DFT results

rev-vdW-DF2 run on amorphous SiO2 surface carrying 4.1 × 10¹⁴ OH/cm², band of the Si-O stretch of OH bonded to Hf and Si (one mode per cell) at the reacting site after the step (O)2HfCl2* + H2O → (O)2HfCl(OH)* + HCl (earlier: HfCl4 binds at O-H and loses Cl as HCl, then the grafted group loses Cl as HCl to another O-H), in-plane cell area of 1.5 nm² (remark: not checked against measurements; one small patch, and a learned potential made the glass; the product may have lower forms) finished: IR intensity per cell with the field normal to the surface = 31 km/mol
r2SCAN ΔSCF run on Mg1 O1, complex of a Li-for-Mg substitution and a F-for-O substitution (LiMg–FO), charge 0, atom: O with 1 Li at 2.00 Å and 5 Mg at 2.04 to 2.08 Å, 2.0 Å from the defect (remark: such values missed their lab check) finished: O 1s core-electron binding energy shift (ΔCEBE) relative to the pristine lattice = -0.33 eV, O 1s initial-state CLS vs. defect-free bulk = -0.37 eV, final-state relaxation contribution to the O 1s BE shift from the perfect-lattice value = 0.04 eV
r2SCAN ΔSCF run on a-In-Ga-O (cation ratio In:Ga = 1:5), O atom (neighbours Ga at 1.86 Å (which has 4 O), Ga at 1.92 Å (5 O), In at 2.12 Å (5 O); 3.59 Å from the defect) at an O vacancy (charge 0; the missing O was bonded to 1 In and 2 Ga; nearest metals Ga at 1.5 Å, In at 1.8 Å, Ga at 2.3 Å, Ga at 3.2 Å and Ga at 3.4 Å) (remark: not checked against measurements; a learned potential made the glass) finished: XPS chemical shift ΔEb of the O 1s level relative to its mean in the defect-free film = -0.15 eV
r2SCAN+rVV10 run on T-phase (P4mm) PbTiO3 (001) layer between two grounded Rh (001) contacts, 16 cation planes thick, ending in TiO2 below and PbO above, fcc Rh strained to fit the film, abrupt single-domain model, polarized away from the top interface, planes counted from the interface that the polarization points away from (remark: not checked against measurements) finished: cation ⟨q_Bader⟩ in cation layer 7 = 1.43 e, cation ⟨q_Bader⟩ in cation layer 8 = 2.31 e, cation ⟨q_Bader⟩ in cation layer 9 = 1.44 e, cation ⟨q_Bader⟩ in cation layer 10 = 2.31 e, cation ⟨q_Bader⟩ in cation layer 11 = 1.43 e, cation ⟨q_Bader⟩ in cation layer 12 = 2.31 e
r2SCAN + T-matrix and Boltzmann transport run on 4H-SiC, Cd-for-C substitution (CdC), 4H crystal, h site of the C sublattice, uncharged defects, spin 2S = 2, n_def = 1×10²⁰ cm⁻³ (remark: this method missed its lab check; leaves out scattering by the defect's spin or reorientation) finished: average defect scattering rate of 2 THz phonons from mass contrast alone = 1.2 ns⁻¹, average defect scattering rate of 3 THz phonons from mass contrast alone = 8.9 ns⁻¹, average defect scattering rate of 4 THz phonons from mass contrast alone = 61 ns⁻¹, average defect scattering rate of 6 THz phonons from mass contrast alone = 340 ns⁻¹, average defect scattering rate of 8 THz phonons from mass contrast alone = 82 ns⁻¹, average defect scattering rate of 12 THz phonons from mass contrast alone = 75 ns⁻¹
r2SCAN on HSE06 geometries run on Ga1 N1, complex of interstitial F and a Mn-for-Ga substitution (F(i)–Mn(Ga)), charge -1, spin 2, about Cs symmetry, nucleus: N with 1 Mn at 1.95 Å and 3 Ga at 1.95 to 1.96 Å, 1.95 Å from the atom with the most spin (remark: in a test radical the isotropic part was over 25% off the all-electron value) finished: a_iso(¹⁴N) = -2.09 MHz, dipolar hyperfine coupling T of ¹⁴N (A∥ = A_iso + 2T) = -0.69 MHz
HSE06 ΔSCF on r2SCAN geometries run on amorphous In-Ga-Zn oxide (In:Ga:Zn = 1:3:6), defect-free, quenched sample 6 (remark: such values missed their lab check; a learned potential made the glass) finished: change in the average core-level separation Eb(O 1s) − Eb(In 3d) compared with the In2O3 crystal = 0.09 eV, average O 1s − Ga 2p core-level binding energy difference minus that of crystalline β-Ga2O3 = -0.18 eV, change in the average core-level separation Eb(O 1s) − Eb(Zn 2p) compared with the ZnO crystal = -0.23 eV
PBEsol + harmonic transition-state theory on rescaled r2SCAN geometries and vibrations run on tetragonal N3 Nb4 (space group I4/mmm), O hopping between interstitial positions, O on the N site with that atom kicked out in the ground state, along the fastest diffusion direction, in the (001) plane (remark: not checked against measurements; the lowest interstitial has a host atom off its site, which may take a high barrier to reach; in the undisturbed crystal it would dissolve less, bind to vacancies more strongly and perhaps move faster; one saddle of the network is mostly a move of host atoms, with an assumed prefactor; a lower path may have been missed; reaching this path from the most stable site may cost more) finished: base-10 logarithm of the diffusivity D (m²/s) at 100 °C = -53.5, base-10 logarithm of the diffusivity D (m²/s) at 400 °C = -32.5, base-10 logarithm of the diffusivity D (m²/s) at 800 °C = -22.8, apparent activation energy of the diffusion coefficient at 400 °C = 3.48 eV, log10 D0 (D0 in m²/s, T = 400 °C) = -6.5
RPBE on r2SCAN geometries run on hexagonal Hf (space group P63/mmc), substitutional Nb dopant (NbHf) (remark: not checked against measurements) finished: E_sol(Nb) vs. bulk Nb = 0.56 eV
r2SCAN on HSE06 geometries run on Si, complex of a substitutional S dopant and a substitutional Pt dopant (SSi–PtSi), charge 0, spin 1, about C3v symmetry, nucleus: S with 3 Si at 2.32 Å and 1 Pt at 2.42 Å, part of the defect, 2.42 Å from the atom with the most spin (remark: the ground state is unsure; sensitive to the k-mesh; rough, as it's sensitive to the k-mesh; the isotropic part lacks core polarization) finished: A_iso(³³S) = -4.30 MHz, uniaxial hyperfine constant (A∥ − a)/2 of sulfur-33 = -0.64 MHz
r2SCAN meta-GGA run on magnesium at the Σ13 (31-40)[0001] symmetric tilt boundary of hexagonal close-packed Ru, one segregated atom for every 0.83 nm² of boundary (remark: only its sign was checked against measurements; the host has moments that may be an artifact) finished: Rice-Wang change in work of separation per solute atom, solute at its most stable site on either fracture surface (negative if embrittling) = -1.00 eV, segregation-induced change in ideal work of fracture per unit area, solute at its most stable site on either fracture surface = -0.19 J/m^2
r2SCAN+rVV10//rev-vdW-DF2 run on formation of 2 OH* from H2O2* on Mo(110) at a precoverage of 4.5 N(CH3)2 nm⁻², in-plane cell area 1.12 nm² (remark: the same calculation in rev-vdW-DF2 missed its lab check on clean surfaces' barriers; the layer rearranges into a higher form than its reference, and a lower one may exist; any barrier to entering the layer is left out; only an estimate, as no saddle converged) finished: energy of the activated complex relative to the reactant in the gas phase = -0.40 eV
RPBE run on silver segregated at the Cu(111)∥W(110) coincidence interface, 1 solute per 1.11 nm², 10:8 surface unit cell match, twist angle 5.3°, W strain -0.3% and -2.3% (remark: not checked against measurements; an idealized interface, with no sites tried inside the W) finished: E_seg at the most favorable segregation site, relative to a substitutional site in bulk Cu (negative if bound) = -0.17 eV
HSE06 hybrid DFT run on V_P near the HfO2/InP(001) interface with In termination, 2.0 Å into the InP from interface 2, the lower cation-terminated (001) face of InP against HfO2, at a site bonded to 4 In (remark: one site in one model; shallow levels aren't counted; includes a wider rearrangement of the stack) finished: lowest-energy charge state with the Fermi level at the InP valence band edge = 3 e, q (EF at InP CBM) = -1 e
HSE06 on r2SCAN geometries run on amorphous In-Ga oxide (In:Ga = 2:1), In atom (neighbours O at 2.16, 2.19, 2.24, 2.24 and 2.29 Å; H at 1.89 Å; nearest metal In at 3.29 Å; 1.89 Å from the defect) at an O vacancy holding one H (charge +1; as H on metal; the missing O was bonded to 4 In; nearest metals In at 2.0 Å, In at 2.2 Å, In at 2.3 Å, In at 2.6 Å and In at 3.6 Å) (remark: such values missed their lab check, which had only other elements; a learned potential made the glass) finished: ¹¹⁵In nuclear quadrupole coupling constant (C_Q) = 84 MHz, quadrupole asymmetry parameter η = 0.40
r2SCAN with semicore states run on amorphous Ga-Zn oxide (Ga:Zn = 2:1), O atom (bonded to 1 Ga and 3 Zn at 1.88 to 2.47 Å), defect-free, quenched sample 3 (remark: such values missed their lab check; a learned potential made the glass) finished: C_Q (e²qQ/h) of ¹⁷O = 3.34 MHz
LAK on r2SCAN geometries run on amorphous multicomponent oxide with In, Ga and Zn cations in a mole ratio of 10:1:1, In atom (bonded to 6 O at 2.02 to 2.36 Å), pristine structure from quench run 5 (remark: such values missed their lab check, which had only other elements; a learned potential made the glass) finished: ¹¹⁵In nuclear quadrupole coupling constant (C_Q) = -310 MHz
DD-PBE0 run on a-Ga-Zn-O (Ga:Zn = 5:1) containing an O_i defect, site that relaxes to a peroxide ion in charge state 0, with one O bonded to Ga at 2.00 Å and Zn at 2.32 Å and the second O to two Ga at 1.89 and 1.93 Å, EF = E_CBM, μ referenced to ½O2 (remark: a learned potential made the glass; not checked against measurements, and a related check on crystals missed; a single hole may be bound too weakly; one site in one model) finished: formation energy at charge -1 = -1.10 eV
DFT-LDA run on monolayer SnSSe on monolayer SnS2, S-Sn-Se from the bottom, in AbC AbC stacking, bottom-up stacking notation, uppercase anions, strained into a commensurate 1×1 cell (remark: not checked against measurements) finished: vacuum-aligned VBM (upper-side vacuum) = -6.007 eV, conduction band minimum relative to the top vacuum level = -5.245 eV
GGA-PBEsol run on non-polar orthorhombic HfO2 (space group Pbcn) co-doped with 3.12 cat.% Mg and 3.12 cat.% W, fully relaxed, single Hf30MgWO64 SQS (remark: not checked against measurements) finished: min(apc, bpc, cpc) = 4.892 Å, bpc (apc ≤ bpc ≤ cpc) = 5.194 Å, maximum pseudocubic lattice parameter = 5.714 Å
r2SCAN ΔSCF on r2SCAN+rVV10 geometries run on hydroxylated monoclinic HfO2(-111), with 2.3 terminal OH and 2.3 bridging OH per nm², surface Hf atom (bonded to 6 O and H, and to C of the adsorbate; 1.8 Å below the adsorbate-free surface's top heavy atom) beside intact adsorbed AlHMe2, coverage 0.76 per nm² (remark: its lab check passed, but had no case like this; a bond of the surface opens; less sure for a transition metal in a compound) finished: Hf 4f7/2 binding energy shift relative to the substrate peak = 0.10 eV, Hf 4f7/2 initial-state shift vs. the substrate line = 0.06 eV, final-state component of the Hf 4f7/2 CLS (referenced to the substrate line) = 0.04 eV
r2SCAN+rVV10 run on a shorted capacitor of polar (Pca21) ZrO2 (001) between W(110) electrodes, 8 cation planes thick, bcc W strained to fit the film, abrupt single-domain model, polarization counted from cubic fluorite, with 1/2 O removed and 1/2 F added for each outermost cation at its top interface, polarized toward the top interface, planes counted from the interface that the polarization points away from (remark: not checked against measurements) finished: cation ⟨q_Bader⟩ in cation layer 7 = 2.67 e, cation ⟨q_Bader⟩ in cation layer 8 = 2.21 e
r2SCAN meta-GGA run on β-Si3N4(0001) with 6.0 OH and 6.0 NH per nm², one impact of a neutral 25 eV Ar atom, incident along the normal, aimed at a point 0.1 Å from the highest Si atom, on a line that passes 0.96 Å from O 1.2 Å above the top and 1.84 Å from H 1.1 Å above the top, slab at 0 K, at the moment of the greatest force on the projectile (remark: not checked against measurements; one trajectory, not a mean) finished: potential energy relative to the slab at rest and the projectile at infinity = 6.16 eV
r2SCAN meta-GGA run on amorphous multicomponent oxide with In, Ga and Zn cations in a mole ratio of 3:2:1, O atom (neighbours Zn at 1.96 Å (which has 3 O), In at 2.12 Å (5 O), In at 2.25 Å (5 O), In at 2.26 Å (6 O); 2.36 Å from the defect) at an O vacancy holding one H (charge 0; as H on metal; the missing O was bonded to 1 In, 1 Ga and 2 Zn; nearest metals Zn at 1.9 Å, Ga at 1.9 Å, Zn at 2.4 Å, In at 2.4 Å and Ga at 2.6 Å) (remark: a learned potential made the glass; this form is never the stable one in HSE06) finished: local s spin magnetization inside the PAW sphere = 0.004 electrons, spin-up minus spin-down p occupancy of the atom's PAW sphere = 0.053 electrons